Computed values

Task: estimate the DD-PBE0 on HSE06 geometries result for an O vacancy defect adjacent to a S dopant on an O site in monoclinic HfO2 (-1 charge state, spin-1/2, at O sites with 3 and 3 Hf neighbors at average distances of 2.08 and 2.08 Å respectively, near-C1 symmetry) (remark: this charge is never the stable one).
Answer: spin population summed over all Hf atoms 0.68 electrons, spin population summed over all O atoms 0.29 electrons and spin population summed over all S atoms 0.04 electrons